Computed values

Ni3Si (nickel silicide) (Pm-3m), single additional Re atom, kick-out configuration on an Ni site
functional: r2SCAN
QTAIM atomic charge q(Re): 0.06 e
local magnetic moment on Re: 0.55 μB
trace of the relaxation volume tensor: 24.4 Å3
minimum Re-Ni distance: 2.52 Å
minimum Re-Si distance: 2.57 Å

NbC (Fm-3m), Re migration by the vacancy mechanism, on Nb's site, paired with a vacancy of Nb
functional: r2SCAN
Q_B(Re, TS) from Bader charge analysis: 1.09 e
transition-state rhenium magnetic moment: 0 μB
relaxation volume at the saddle point: 3.4 Å3
d_min(Re-C) at the TS: 2.00 Å